DFT results

Compound & Case & Functional & Remark & Binding energy offset of the hafnium 4f7/2 photoemission peak from the substrate's own peak [eV] \\
\hline
clean monoclinic HfO$_{2}$(-111) surface & surface Hf atom (bonded to 6 O, and to N of the adsorbate; 0.8 Å below the adsorbate-free surface's top heavy atom; one of 2 alike) beside intact adsorbed Hf(NMe2)4, coverage 0.76 per nm² & HSE06 ΔSCF on r2SCAN+rVV10 geometries & its lab check passed, but had no case like this; less sure for a transition metal in a compound & -0.22 \\